First-principles data

We ran rev-vdW-DF2 on the reaction Ru(chd)(CO)3* + O* → Ru(chd)(CO)2* + CO2* on Ru(0001) (chd: 1,3-cyclohexadiene) (remark: this method missed its lab check; only an estimate, as no saddle converged) and found that its activation barrier from the separately adsorbed reactants is 1.57 eV. When the conversion of adsorbed Ti(N(CH3)2)2Cl2 and AlCl3 species into adsorbed Ti(N(CH3)2)2Cl and AlCl4 species on Al3Ti(110) with Al termination is calculated with rev-vdW-DF2 (remark: this method missed its lab check; further bonds break past the saddle), the activation barrier from the separately adsorbed reactants is 0.70 eV. When Zn(C2H5)2* + IrCl(CO)3* → Zn(C2H5)2Cl* + Ir(CO)3* on Ir(111) is calculated with RPBE//rev-vdW-DF2 (remark: a reactant or product has no intact minimum; further bonds break past the saddle), the activation barrier from the separately adsorbed reactants is 0.09 eV. We ran optB88-vdW//rev-vdW-DF2 on *CH3CH(CH3)NC(CH3)NC(CH2)CH3 + *O → *CH3CH(CH3)NC(CH3)NC(CH2)CH2 + *OH on Cu(111) (remark: the same calculation in rev-vdW-DF2 missed its lab check) and found that its activation barrier from the separately adsorbed reactants is 0.40 eV. When *CH3OH + *I → *CH3O + *HI on Mo(321) is calculated with optB88-vdW//rev-vdW-DF2 (remark: the same calculation in rev-vdW-DF2 missed its lab check), the activation barrier from the separately adsorbed reactants is 0.86 eV. We ran rev-vdW-DF2 on the elementary step Al(CH3)2Cl* + TaF5* → Al(CH3)2ClF* + TaF4* on Al-terminated Al3Ta(110) (remark: this method missed its lab check; further bonds break past the saddle) and found that its activation barrier from the separately adsorbed reactants is 0.29 eV. We ran RPBE//rev-vdW-DF2 on the reaction H2* + F* → HF* + H* on Si-terminated hexagonal MoSi2(10-11) (remark: DFT didn't follow the whole path) and found that its activation barrier from the separately adsorbed reactants is 1.54 eV. We ran rev-vdW-DF2 on the reaction Ti(CH3CH(CH3)O)4* + H* → Ti(CH3CH(CH3)O)3* + CH3CH(CH3)OH* on Al-terminated γ-TiAl(110) (remark: this method missed its lab check) and found that its activation barrier from the separately adsorbed reactants is 2.12 eV.